Simulation summary

ordered Ba0.25Sr0.75O [Amm2, no. 38]
functional: MACE-MPA-0 (machine-learned potential)
remark: doubtful: the cell and its end members may not have kept one structure
mixing energy relative to BaO and SrO in the P42/mnm structure: 6.674 meV per atom

ordered Ba0.75Sr0.25O [Amm2, no. 38]
functional: WC
remark: doubtful: it includes the strain energy of another functional's geometry
mixing energy relative to BaO and SrO in the P42/mnm structure: 8.717 meV per atom